Relaxed structures from a DFT study of Ca on Al's site at the threading edge (a-type) dislocation in AlN (P63mc)

They can include metastable forms and reference structures, such as a clean host or a free molecule. Learned potentials proposed many of the starting structures, and made any amorphous part.

The defect in the dipole's cell (Al339CaN340, charge -1), relaxed in r2SCAN:
680
Lattice="26.4386 0 -0.0002 1.6211 26.9622 -0.0001 0 0 9.9566" pbc="T T T"
Al 18.051 19.352 0.001
Al 20.952 18.822 0.061
N 8.987 9.064 1.824
N 22.211 16.203 1.842
N 23.522 19.064 1.848
N 18.907 0.208 1.896
N 22.189 0.18 1.901
N 25.479 0.262 1.897
N 2.362 0.424 1.896
N 15.587 0.369 1.903
N 5.683 0.594 1.899
N 12.267 0.565 1.901
N 8.975 0.665 1.901
N 20.562 2.831 1.896
N 23.804 2.844 1.896
N 0.634 2.938 1.897
N 17.31 2.911 1.899
N 3.947 3.103 1.898
N 14.009 3.083 1.902
N 7.307 3.307 1.902
N 10.656 3.3 1.903
N 19 5.524 1.895
N 22.184 5.484 1.893
N 25.376 5.526 1.894
N 2.161 5.647 1.899
N 15.792 5.645 1.901
N 5.454 5.863 1.907
N 12.51 5.863 1.909
N 8.979 6.253 1.935
N 20.658 8.188 1.886
N 23.725 8.182 1.885
N 17.614 8.289 1.887
N 26.781 8.275 1.885
N 3.34 8.463 1.882
N 14.628 8.476 1.885
N 6.215 8.751 1.859
N 11.758 8.755 1.861
N 22.196 10.875 1.877
N 25.185 10.931 1.876
N 19.215 10.956 1.88
N 1.691 11.121 1.878
N 16.278 11.151 1.883
N 4.595 11.373 1.873
N 13.376 11.386 1.876
N 7.489 11.623 1.86
N 10.482 11.626 1.861
N 20.725 13.602 1.869
N 23.68 13.577 1.864
N 17.818 13.828 1.882
N 26.595 13.778 1.872
N 3.064 14.026 1.876
N 14.906 14.051 1.881
N 5.991 14.238 1.873
N 11.979 14.249 1.875
N 8.985 14.314 1.872
N 25.078 16.413 1.855
N 19.347 16.485 1.878
N 1.531 16.684 1.873
N 16.44 16.722 1.884
N 4.474 16.881 1.876
N 13.493 16.902 1.881
N 7.473 16.985 1.878
N 10.493 16.992 1.879
N 20.944 19.095 1.851
N 26.341 19.332 1.86
N 18.084 19.375 1.894
N 2.863 19.513 1.876
N 15.094 19.547 1.881
N 5.903 19.631 1.881
N 8.977 19.679 1.883
N 12.05 19.651 1.884
N 24.005 21.823 1.904
N 27.358 22.045 1.892
N 16.981 22.107 1.908
N 4.168 22.211 1.889
N 7.372 22.31 1.89
N 10.554 22.329 1.892
N 13.74 22.264 1.896
N 22.168 24.465 1.908
N 25.507 24.54 1.896
N 18.81 24.599 1.91
N 2.405 24.719 1.893
N 15.472 24.817 1.897
N 5.701 24.879 1.893
N 12.203 24.948 1.897
N 8.96 24.967 1.895
N 20.438 21.806 2.166
Al 25.004 18.203 2.443
Al 22.248 20.664 2.439
Al 25.764 21.066 2.445
Al 18.922 2.01 2.474
Al 22.182 1.98 2.476
Al 25.452 2.057 2.475
Al 2.32 2.214 2.476
Al 15.631 2.166 2.477
Al 5.655 2.395 2.477
Al 12.304 2.369 2.478
Al 8.981 2.478 2.478
Al 20.582 4.625 2.478
Al 23.786 4.636 2.479
Al 0.572 4.728 2.479
Al 17.372 4.706 2.48
Al 3.845 4.889 2.482
Al 14.115 4.872 2.483
Al 7.205 5.098 2.501
Al 10.766 5.09 2.504
Al 19.103 7.318 2.483
Al 22.189 7.277 2.482
Al 25.282 7.318 2.482
Al 1.912 7.436 2.485
Al 16.05 7.437 2.486
Al 4.908 7.627 2.487
Al 13.064 7.629 2.488
Al 7.733 7.932 2.493
Al 10.242 7.934 2.495
Al 20.684 9.977 2.482
Al 23.706 9.97 2.48
Al 17.689 10.085 2.484
Al 26.712 10.067 2.481
Al 3.226 10.261 2.48
Al 14.747 10.277 2.482
Al 6.125 10.526 2.477
Al 11.849 10.532 2.478
Al 8.987 10.763 2.476
Al 19.215 12.741 2.482
Al 22.197 12.653 2.477
Al 25.188 12.713 2.476
Al 1.681 12.918 2.476
Al 16.295 12.953 2.482
Al 4.59 13.161 2.477
Al 13.384 13.177 2.48
Al 7.505 13.374 2.48
Al 10.468 13.378 2.481
Al 23.696 15.34 2.47
Al 20.713 15.369 2.479
Al 17.824 15.627 2.484
Al 26.597 15.57 2.47
Al 3.058 15.821 2.475
Al 14.915 15.849 2.481
Al 5.998 16.014 2.479
Al 11.973 16.026 2.481
Al 8.985 16.086 2.48
Al 22.232 17.936 2.468
Al 19.435 18.284 2.496
Al 1.433 18.482 2.47
Al 16.537 18.529 2.479
Al 4.412 18.668 2.474
Al 13.548 18.692 2.478
Al 7.451 18.768 2.477
Al 10.508 18.775 2.478
Al 18.615 21.143 2.462
Al 2.595 21.286 2.463
Al 15.317 21.331 2.464
Al 5.796 21.414 2.471
Al 12.132 21.437 2.474
Al 8.969 21.465 2.474
Al 20.469 23.635 2.495
Al 23.85 23.618 2.455
Al 27.216 23.826 2.464
Al 17.096 23.896 2.462
Al 4.088 23.995 2.469
Al 7.349 24.099 2.472
Al 10.578 24.12 2.474
Al 13.813 24.054 2.473
Al 22.16 26.282 2.471
Al 25.465 26.34 2.471
Al 18.844 26.411 2.462
Al 2.353 26.507 2.472
Al 15.516 26.613 2.473
Al 5.674 26.671 2.473
Al 12.226 26.748 2.475
Al 8.962 26.766 2.474
N 7.701 7.843 4.345
N 10.274 7.844 4.347
N 8.988 10.732 4.333
N 23.707 15.307 4.344
N 22.201 17.865 4.32
N 25.037 18.145 4.317
N 18.921 2.042 4.387
N 22.183 2.004 4.386
N 25.455 2.083 4.385
N 2.322 2.244 4.386
N 15.623 2.209 4.388
N 5.66 2.424 4.391
N 12.295 2.402 4.393
N 8.979 2.503 4.393
N 20.585 4.643 4.383
N 0.57 4.746 4.383
N 17.375 4.726 4.385
N 23.787 4.652 4.382
N 3.841 4.911 4.388
N 14.116 4.897 4.39
N 7.22 5.13 4.396
N 10.744 5.126 4.397
N 19.108 7.317 4.375
N 22.19 7.279 4.375
N 25.278 7.319 4.373
N 1.898 7.429 4.371
N 16.064 7.429 4.374
N 4.877 7.603 4.365
N 13.095 7.605 4.368
N 20.681 9.967 4.37
N 23.708 9.961 4.368
N 17.683 10.069 4.371
N 26.719 10.052 4.367
N 3.233 10.239 4.367
N 14.743 10.257 4.371
N 6.13 10.497 4.357
N 11.846 10.503 4.359
N 22.195 12.637 4.361
N 19.201 12.72 4.366
N 25.201 12.691 4.36
N 1.699 12.892 4.364
N 16.284 12.933 4.372
N 4.606 13.138 4.364
N 13.372 13.154 4.368
N 7.514 13.353 4.356
N 10.461 13.357 4.357
N 20.694 15.338 4.353
N 26.617 15.538 4.355
N 17.824 15.616 4.373
N 3.074 15.798 4.364
N 14.906 15.827 4.371
N 6.008 15.998 4.364
N 11.964 16.009 4.367
N 8.985 16.073 4.365
N 19.466 18.295 4.378
N 1.441 18.459 4.362
N 16.535 18.507 4.372
N 4.416 18.658 4.369
N 13.543 18.679 4.374
N 7.452 18.763 4.371
N 10.505 18.769 4.373
N 22.498 20.579 4.415
N 25.78 21.065 4.381
N 18.475 21.159 4.405
N 2.594 21.293 4.379
N 15.284 21.334 4.376
N 5.795 21.423 4.379
N 12.123 21.442 4.38
N 8.966 21.472 4.379
N 23.843 23.636 4.388
N 20.404 23.778 4.435
N 17.067 23.942 4.382
N 27.218 23.852 4.381
N 4.09 24.019 4.382
N 7.349 24.118 4.382
N 10.575 24.138 4.383
N 13.802 24.076 4.385
N 22.158 26.315 4.39
N 25.467 26.365 4.387
N 2.357 26.539 4.384
N 18.823 26.486 4.377
N 5.678 26.701 4.386
N 15.503 26.654 4.388
N 8.963 26.79 4.387
N 12.22 26.774 4.388
Al 5.44 5.87 4.942
Al 12.525 5.87 4.943
Al 8.984 6.305 4.864
Al 8.987 9.004 4.945
Al 23.521 18.974 4.913
Al 23.984 21.803 4.932
Al 18.899 0.232 4.964
Al 22.18 0.195 4.96
Al 25.475 0.283 4.961
Al 15.58 0.408 4.962
Al 2.362 0.451 4.962
Al 5.685 0.617 4.962
Al 12.265 0.589 4.963
Al 8.976 0.683 4.962
Al 20.561 2.847 4.964
Al 17.31 2.931 4.963
Al 23.801 2.859 4.963
Al 0.631 2.959 4.962
Al 3.946 3.127 4.961
Al 14.009 3.108 4.962
Al 7.307 3.331 4.955
Al 10.657 3.324 4.956
Al 19.005 5.531 4.964
Al 22.183 5.492 4.964
Al 25.37 5.536 4.963
Al 2.15 5.657 4.959
Al 15.804 5.653 4.96
Al 20.659 8.185 4.968
Al 23.724 8.18 4.967
Al 17.618 8.282 4.969
Al 26.778 8.269 4.967
Al 3.334 8.448 4.967
Al 14.636 8.46 4.969
Al 6.218 8.716 4.958
Al 11.755 8.72 4.96
Al 19.207 10.944 4.971
Al 22.196 10.867 4.969
Al 25.191 10.92 4.968
Al 1.702 11.104 4.966
Al 16.271 11.136 4.969
Al 4.607 11.35 4.965
Al 13.366 11.364 4.968
Al 7.501 11.594 4.964
Al 10.472 11.598 4.965
Al 20.716 13.588 4.971
Al 23.687 13.561 4.966
Al 17.81 13.818 4.969
Al 26.61 13.758 4.963
Al 3.079 14.005 4.964
Al 14.894 14.033 4.97
Al 6.005 14.219 4.967
Al 11.968 14.23 4.969
Al 8.987 14.299 4.967
Al 22.21 16.176 4.96
Al 25.087 16.388 4.955
Al 19.36 16.489 4.971
Al 1.537 16.665 4.961
Al 16.437 16.712 4.971
Al 4.48 16.867 4.967
Al 13.489 16.888 4.971
Al 7.476 16.976 4.968
Al 10.493 16.983 4.969
Al 21.033 19.107 5.011
Al 26.311 19.302 4.959
Al 18.094 19.374 4.977
Al 2.849 19.504 4.966
Al 15.103 19.542 4.974
Al 5.898 19.63 4.968
Al 12.054 19.648 4.97
Al 8.977 19.679 4.969
Al 16.914 22.145 4.965
Al 27.345 22.057 4.952
Al 4.162 22.225 4.963
Al 7.37 22.322 4.965
Al 10.555 22.339 4.966
Al 13.736 22.275 4.965
Al 22.15 24.485 4.97
Al 25.491 24.55 4.959
Al 2.398 24.742 4.961
Al 18.753 24.7 4.971
Al 15.465 24.848 4.966
Al 5.701 24.901 4.963
Al 8.962 24.985 4.964
Al 12.204 24.965 4.965
Al 20.008 22.065 5.08
N 6.215 8.75 6.837
N 11.758 8.757 6.839
N 8.987 9.064 6.802
N 7.489 11.622 6.839
N 10.483 11.626 6.84
N 20.725 13.603 6.848
N 23.682 13.572 6.841
N 26.599 13.771 6.849
N 8.985 14.314 6.85
N 22.214 16.19 6.816
N 25.091 16.396 6.835
N 23.582 18.972 6.777
N 26.355 19.325 6.843
N 18.064 19.375 6.844
N 18.9 0.21 6.882
N 22.186 0.177 6.872
N 25.478 0.259 6.874
N 2.362 0.424 6.874
N 15.572 0.393 6.875
N 5.683 0.594 6.877
N 12.261 0.573 6.879
N 8.973 0.667 6.879
N 20.562 2.832 6.874
N 23.804 2.843 6.873
N 0.633 2.937 6.874
N 17.309 2.914 6.877
N 3.947 3.103 6.877
N 14.004 3.091 6.878
N 7.306 3.308 6.881
N 10.654 3.303 6.882
N 19.001 5.525 6.873
N 22.184 5.484 6.871
N 25.375 5.525 6.872
N 2.16 5.647 6.877
N 15.792 5.647 6.879
N 5.454 5.863 6.885
N 12.508 5.866 6.888
N 8.979 6.253 6.913
N 20.658 8.188 6.864
N 23.725 8.181 6.863
N 17.614 8.29 6.866
N 26.781 8.274 6.863
N 3.34 8.463 6.86
N 14.628 8.477 6.863
N 22.196 10.875 6.855
N 25.185 10.929 6.854
N 19.215 10.957 6.858
N 1.692 11.119 6.856
N 16.279 11.154 6.861
N 4.595 11.372 6.852
N 13.376 11.387 6.854
N 17.822 13.835 6.858
N 3.065 14.024 6.854
N 14.906 14.051 6.858
N 5.992 14.238 6.851
N 11.979 14.249 6.853
N 19.361 16.51 6.856
N 1.535 16.681 6.851
N 16.438 16.724 6.858
N 4.476 16.881 6.854
N 13.492 16.901 6.859
N 7.473 16.985 6.856
N 10.493 16.991 6.857
N 21.001 19.187 6.876
N 2.871 19.514 6.853
N 15.087 19.55 6.864
N 5.905 19.632 6.859
N 8.976 19.679 6.861
N 12.046 19.651 6.862
N 24.045 21.796 6.852
N 20.053 22.005 6.916
N 27.374 22.048 6.859
N 16.881 22.14 6.857
N 4.172 22.212 6.865
N 7.371 22.311 6.867
N 10.548 22.331 6.868
N 13.717 22.269 6.867
N 22.167 24.461 6.872
N 25.503 24.529 6.875
N 2.406 24.719 6.87
N 18.73 24.685 6.868
N 15.452 24.834 6.876
N 5.701 24.88 6.871
N 8.958 24.968 6.873
N 12.197 24.952 6.874
Al 23.701 15.332 7.447
Al 26.607 15.558 7.45
Al 22.226 17.917 7.416
Al 25.047 18.168 7.443
Al 19.461 18.332 7.438
Al 1.45 18.479 7.449
Al 22.674 20.5 7.393
Al 25.822 21.067 7.425
Al 2.606 21.287 7.441
Al 5.798 21.415 7.448
Al 23.846 23.608 7.437
Al 20.38 23.772 7.44
Al 27.221 23.827 7.442
Al 4.089 23.996 7.447
Al 25.462 26.336 7.446
Al 2.353 26.508 7.45
Al 18.923 2.015 7.456
Al 22.183 1.978 7.453
Al 25.451 2.056 7.453
Al 2.32 2.214 7.454
Al 15.623 2.181 7.458
Al 5.655 2.396 7.455
Al 12.301 2.374 7.457
Al 8.98 2.479 7.456
Al 20.583 4.626 7.458
Al 23.786 4.636 7.456
Al 0.572 4.727 7.457
Al 17.372 4.708 7.459
Al 3.844 4.889 7.46
Al 14.112 4.877 7.462
Al 7.204 5.098 7.48
Al 10.763 5.092 7.482
Al 19.103 7.318 7.462
Al 22.189 7.277 7.46
Al 25.282 7.318 7.46
Al 1.912 7.436 7.463
Al 16.05 7.439 7.465
Al 4.908 7.627 7.465
Al 13.063 7.631 7.466
Al 7.733 7.932 7.471
Al 10.243 7.934 7.473
Al 20.683 9.977 7.46
Al 23.706 9.969 7.458
Al 17.689 10.085 7.462
Al 26.713 10.066 7.459
Al 3.227 10.259 7.458
Al 14.748 10.278 7.46
Al 6.125 10.526 7.455
Al 11.849 10.533 7.456
Al 8.987 10.763 7.454
Al 19.215 12.742 7.458
Al 22.197 12.652 7.455
Al 25.189 12.709 7.454
Al 1.683 12.914 7.455
Al 16.298 12.956 7.457
Al 4.591 13.161 7.455
Al 13.385 13.177 7.458
Al 7.506 13.374 7.458
Al 10.469 13.378 7.459
Al 20.711 15.371 7.453
Al 17.831 15.639 7.452
Al 3.062 15.819 7.453
Al 14.916 15.848 7.459
Al 6 16.014 7.457
Al 11.972 16.025 7.459
Al 8.985 16.085 7.458
Al 16.532 18.524 7.461
Al 4.418 18.667 7.453
Al 13.543 18.69 7.458
Al 7.452 18.767 7.455
Al 10.506 18.774 7.457
Al 18.418 21.155 7.456
Al 15.271 21.338 7.461
Al 12.12 21.438 7.453
Al 8.966 21.465 7.452
Al 17.063 23.917 7.455
Al 7.348 24.099 7.451
Al 10.575 24.121 7.452
Al 13.801 24.058 7.452
Al 22.164 26.284 7.454
Al 18.814 26.453 7.468
Al 15.507 26.626 7.454
Al 5.674 26.672 7.451
Al 8.961 26.767 7.452
Al 12.223 26.751 7.453
N 1.899 7.429 9.35
N 4.877 7.603 9.344
N 13.094 7.604 9.346
N 7.701 7.843 9.324
N 10.273 7.843 9.325
N 20.681 9.966 9.348
N 23.709 9.96 9.346
N 17.681 10.066 9.349
N 26.72 10.052 9.346
N 3.233 10.24 9.346
N 14.74 10.253 9.349
N 6.13 10.497 9.336
N 11.844 10.502 9.338
N 8.987 10.732 9.311
N 22.196 12.634 9.339
N 19.199 12.714 9.344
N 25.204 12.688 9.338
N 1.699 12.893 9.343
N 16.276 12.923 9.348
N 4.606 13.138 9.342
N 13.367 13.15 9.346
N 7.513 13.353 9.334
N 10.459 13.356 9.335
N 20.694 15.33 9.332
N 23.715 15.297 9.321
N 26.616 15.54 9.335
N 17.799 15.586 9.342
N 3.074 15.798 9.343
N 14.893 15.816 9.349
N 6.008 15.998 9.343
N 11.959 16.008 9.345
N 8.984 16.072 9.343
N 22.243 17.837 9.276
N 19.397 18.223 9.327
N 25.026 18.157 9.316
N 1.444 18.459 9.339
N 4.417 18.658 9.348
N 7.451 18.762 9.35
N 22.683 20.606 9.307
N 18.312 21.055 9.323
N 20.455 23.971 9.311
N 18.921 2.046 9.366
N 22.193 2.018 9.363
N 25.458 2.087 9.363
N 2.324 2.246 9.364
N 15.618 2.21 9.37
N 5.66 2.425 9.37
N 12.294 2.401 9.373
N 8.979 2.503 9.371
N 20.585 4.644 9.361
N 0.571 4.748 9.361
N 17.374 4.726 9.364
N 23.789 4.657 9.359
N 3.841 4.912 9.366
N 14.114 4.898 9.369
N 7.22 5.131 9.374
N 10.744 5.125 9.376
N 19.108 7.317 9.354
N 22.19 7.279 9.353
N 25.279 7.32 9.351
N 16.063 7.428 9.353
N 16.502 18.473 9.355
N 13.531 18.676 9.352
N 10.501 18.768 9.351
N 25.824 21.081 9.359
N 2.603 21.295 9.358
N 15.254 21.339 9.371
N 5.796 21.423 9.357
N 12.114 21.444 9.36
N 8.963 21.473 9.358
N 23.857 23.649 9.363
N 17.075 23.931 9.372
N 27.226 23.857 9.36
N 4.092 24.021 9.36
N 7.35 24.119 9.361
N 10.574 24.139 9.362
N 13.799 24.077 9.365
N 22.194 26.366 9.368
N 25.475 26.375 9.363
N 2.361 26.542 9.362
N 18.806 26.495 9.38
N 5.679 26.702 9.364
N 15.501 26.651 9.369
N 8.963 26.791 9.365
N 12.219 26.775 9.367
Ca 20.512 21.751 9.713
Al 8.984 6.305 9.842
Al 18.901 0.229 9.933
Al 22.197 0.215 9.943
Al 25.48 0.287 9.939
Al 15.578 0.406 9.947
Al 2.363 0.452 9.941
Al 5.685 0.617 9.94
Al 12.266 0.587 9.942
Al 8.976 0.683 9.94
Al 20.562 2.847 9.941
Al 17.309 2.929 9.941
Al 23.806 2.866 9.942
Al 0.633 2.961 9.94
Al 3.946 3.128 9.939
Al 14.008 3.107 9.941
Al 7.308 3.332 9.934
Al 10.657 3.323 9.935
Al 19.005 5.531 9.942
Al 22.184 5.493 9.942
Al 25.372 5.538 9.941
Al 2.15 5.658 9.937
Al 15.803 5.652 9.938
Al 5.441 5.871 9.92
Al 12.524 5.869 9.922
Al 20.659 8.184 9.946
Al 23.725 8.18 9.945
Al 17.617 8.28 9.947
Al 26.779 8.27 9.945
Al 3.334 8.449 9.945
Al 14.635 8.458 9.947
Al 6.218 8.716 9.937
Al 11.754 8.719 9.938
Al 8.987 9.004 9.923
Al 19.206 10.94 9.949
Al 22.196 10.865 9.948
Al 25.192 10.918 9.947
Al 1.701 11.104 9.945
Al 16.267 11.13 9.948
Al 4.607 11.35 9.944
Al 13.364 11.361 9.946
Al 7.501 11.594 9.943
Al 10.472 11.597 9.943
Al 20.715 13.579 9.949
Al 23.69 13.555 9.946
Al 17.8 13.799 9.947
Al 26.61 13.76 9.942
Al 3.079 14.005 9.943
Al 14.889 14.026 9.948
Al 6.004 14.219 9.945
Al 11.966 14.229 9.947
Al 8.986 14.299 9.945
Al 22.22 16.151 9.943
Al 19.323 16.432 9.946
Al 25.085 16.394 9.936
Al 1.538 16.665 9.941
Al 4.48 16.867 9.946
Al 13.484 16.886 9.949
Al 7.475 16.976 9.947
Al 10.49 16.983 9.948
Al 23.508 19.007 9.944
Al 26.316 19.31 9.938
Al 2.851 19.505 9.946
Al 15.092 19.54 9.947
Al 5.898 19.63 9.947
Al 12.049 19.649 9.949
Al 8.975 19.68 9.948
Al 27.363 22.065 9.943
Al 4.166 22.226 9.943
Al 7.37 22.322 9.944
Al 10.552 22.341 9.946
Al 22.147 24.543 9.933
Al 25.498 24.561 9.935
Al 2.402 24.746 9.94
Al 18.811 24.662 9.941
Al 15.476 24.838 9.942
Al 5.702 24.902 9.942
Al 8.962 24.985 9.943
Al 12.205 24.966 9.943
Al 16.421 16.694 9.951
Al 24.05 21.82 9.951
Al 16.937 22.113 9.95
Al 13.727 22.277 9.95
